Task: estimate the DFT-r2SCAN result for CoFeMn14 [P4/mmm].
Answer: ρλ along the worst axis 16.8 ×10⁻¹⁶ Ω m² and spin polarization of the current -20 %

Q: What does DFT-r2SCAN give for Ga3Cu4RhLa2 [P-4m2]?
A: The ρλ along the worst axis is 25.4 ×10⁻¹⁶ Ω m².

Task: estimate the DFT-r2SCAN result for Gd3Mg3TlIn2 [P-62m].
Answer: ρλ along the worst axis 244 ×10⁻¹⁶ Ω m²

Q: What does DFT-r2SCAN give for HgPdGd [P-62m]?
A: The ρλ along the worst axis is 19.4 ×10⁻¹⁶ Ω m² and the spin polarization of the current is 19 %.